Computed values

Mo2Si (space group I4/mcm) | r²SCAN+D3(BJ)+SOC | formation enthalpy: -0.3 eV per atom
Nb2PtPd3 (space group Pmm2) | BLYP | formation enthalpy: -0.5 eV per atom
Ca2Pt3Rh (space group R-3m) | HSE06 | formation enthalpy: -0.9 eV per atom
HfAg2 (space group P4/nmm) | HSE06 | formation enthalpy: 0.0 eV per atom
ordered RhSn1.5Si0.5 (space group Fmm2) | rev-vdW-DF2 (remark: doubtful: it includes the strain energy of another functional's geometry) | formation enthalpy: -0.2 eV per atom
AlP (space group P4_2/mnm) | r2SCAN | formation enthalpy: -0.7 eV per atom [expt.: AlP (F-43m): formation enthalpy -166.5 kJ/mol (single crystal, 298 K)]
LiScSSe (space group P3m1) | HSE06 | formation enthalpy: -1.9 eV per atom
LaZnGa3 (space group I4mm) | vdW-DF3-opt1 | formation enthalpy: -0.5 eV per atom
Hf2InN (space group R3m) | LDA | formation enthalpy: -1.3 eV per atom
Mg2CdSc6Hg3 (space group Cmmm) | PBEsol | formation enthalpy: -0.3 eV per atom
Co2GeS4 (space group I-42m) | PET-OMat-S (machine-learned potential) (remark: doubtful: it relaxed to a cell whose proportions differ from the given one's by over 8%) | formation enthalpy: -0.2 eV per atom
CdZn4SeTe4 (space group Imm2) | r2SCAN | formation enthalpy: -0.6 eV per atom
Rb2TeCl4I2 (space group I4/m) | HSE06 (remark: doubtful: it includes the strain energy of another functional's geometry) | formation enthalpy: -1.2 eV per atom
Cs5HBr4 (space group I4/m) | optPBE-vdW | formation enthalpy: -1.7 eV per atom
Ta2Ge (space group I4/mmm) | r²SCAN+SOC | formation enthalpy: -0.2 eV per atom
CsK2Br3 (space group I4/mmm) | SevenNet-l3i5 (machine-learned potential) | formation enthalpy: -1.8 eV per atom